First-principles data

The reaction Ta(NMe2)5 → Ta(NMe2)4* + NMe2* (Ta(NMe2)5 = pentakis(dimethylamido)tantalum) on amorphous Al2O3 film surface with an areal OH density of 7.2/nm² (1.11 nm² supercell, gas pressure 10 Pa) was studied in transition-state theory on HSE06-D3(BJ)//r²SCAN+rVV10 (remark: r2SCAN+rVV10 missed its lab check on sticking probabilities; a higher saddle may lie on the way; a lower path may exist; crowded by its periodic images; includes a rearrangement of the surface; one patch of a glass that a learned potential made; other bonds change too; the slab has a lower form; with estimated vibrations), where its common logarithm of the net per-site reaction rate in s⁻¹ at 150 °C, competition from other reactions ignored equals -21.0, its common logarithm of the net per-site reaction rate in s⁻¹ at 250 °C, competition from other reactions ignored equals -17.2, its common logarithm of the net per-site reaction rate in s⁻¹ at 350 °C, competition from other reactions ignored equals -15.0 and its common logarithm of the net per-site reaction rate in s⁻¹ at 450 °C, competition from other reactions ignored equals -13.3.